Simulation summary

compound & symmetry & functional & g(E$_F$) [per eV per atom] \\
\hline
monoclinic Sr$_3$CuAu$_3$ & C2/m, no. 12 & r2SCAN & 0.52 \\
Y2Ni6B & Fm-3m & r2SCAN & 0.29 \\
monoclinic Y$_2$RhZn & P2$_1$/m, no. 11 & r2SCAN & 0.70 \\
MnSb2O6 & C2/m & r2SCAN+U & 0.12 \\
tetragonal YNi$_4$Pt$_8$ & I4/mmm, no. 139 & r2SCAN & 0.91 \\
orthorhombic ZrRuRhZn & Pmmm, no. 47 & r2SCAN & 0.49 \\
tetragonal AgAu$_2$ & I4$_1$/amd, no. 141 & r2SCAN & 0.27 \\
monoclinic Ca$_8$Ir$_2$Pt & Cm, no. 8 & r2SCAN & 0.61 \\
La4Sb2Te & I-42d & r2SCAN+rVV10 & 0.97 \\
hexagonal Mg$_2$NiIn & P6$_3$/mmc, no. 194 & r2SCAN & 0.37 \\
orthorhombic ZnGe$_2$P & Pmm2, no. 25 & r2SCAN & 0.16 \\
orthorhombic LaMg$_2$Ru & Pnma, no. 62 & r2SCAN & 0.43 \\
MgSc2NbN4 & P2/m & r2SCAN & 0.16 \\
orthorhombic VRhAu & Cmcm, no. 63 & r2SCAN & 0.60 \\
monoclinic K$_2$MnSb$_2$Se$_6$ & C2/m, no. 12 & r2SCAN+rVV10 & 0.46 \\
tetragonal Sr$_2$InAl & P4/mmm, no. 123 & r2SCAN & 0.52 \\
Ca4Ag3Al & Pmm2 & r2SCAN & 0.65 \\
monoclinic AuGe$_2$Te$_2$ & C2/c, no. 15 & r2SCAN+rVV10 & 0.30 \\
tetragonal CaNiRhP$_2$ & I-4m2, no. 119 & r2SCAN & 0.53 \\
tetragonal CoNi$_{12}$Al$_3$ & P4/mmm, no. 123 & r2SCAN & 0.58 \\
Sc4MgIn3 & Pmma & r2SCAN & 0.49 \\
orthorhombic Ag$_8$VS$_6$ & Pmn2$_1$, no. 31 & r2SCAN & 0.11 \\
BaSrPtSi & R3m & r2SCAN+rVV10 & 0.91 \\
monoclinic Zr$_2$Se$_2$S & C2/m, no. 12 & r2SCAN & 0.50 \\
monoclinic K$_2$UPuTe$_4$ & P2/m, no. 10 & r2SCAN+rVV10 & 0.27 \\
trigonal EuZn$_2$As$_2$ & P-3m1, no. 164 & r2SCAN & 0.095 \\
cubic YbOsF$_6$ & Fm-3m, no. 225 & r2SCAN & 0.76 \\
tetragonal BaCaRh$_2$N$_2$ & P-4m2, no. 115 & r2SCAN & 0.37 \\
Pd3Ge & Immm & r2SCAN & 0.44 \\
orthorhombic La$_3$Ru$_2$Cu$_2$Ge$_4$ & Immm, no. 71 & r2SCAN & 0.45 \\
Sc2GaB2 & Cmmm & r2SCAN & 0.28 \\
orthorhombic TaSe$_2$S & Cmcm, no. 63 & r2SCAN+rVV10 & 0.37 \\